First-principles data

* MgGaAlSe4 (magnesium gallium aluminum selenide) [I-4, #82], p-type transport: r2SCAN + SOC thermopower at 600 K for a doping level of 1e+18 cm⁻³ 745 μV K⁻¹, thermopower at 600 K for a doping level of 1e+19 cm⁻³ 546 μV K⁻¹, thermopower at 600 K for a doping level of 1e+20 cm⁻³ 350 μV K⁻¹, thermopower at 600 K for a doping level of 1e+21 cm⁻³ 170 μV K⁻¹
* MgPdF6 (magnesium palladium fluoride) [R-3, #148], conduction-band electrons: r2SCAN + SOC (remark: The electrons are so heavy that they may hop rather than move in bands, which the calculation assumes) thermopower at 300 K for a doping level of 1e+18 cm⁻³ -807 μV K⁻¹, thermopower at 300 K for a doping level of 1e+19 cm⁻³ -608 μV K⁻¹, thermopower at 300 K for a doping level of 1e+20 cm⁻³ -410 μV K⁻¹, thermopower at 300 K for a doping level of 1e+21 cm⁻³ -214 μV K⁻¹